Calculated properties

Compound	Symmetry	Functional	Bulk modulus B [GPa]
WCoB	Pnma	r2SCAN	357
CuIrO2	P63/mmc	r2SCAN+U	192
CaGeAs	Cmcm	r2SCAN+rVV10	50
NaTa$_{11}$B$_4$Bi$_2$	Pmm2	r2SCAN	126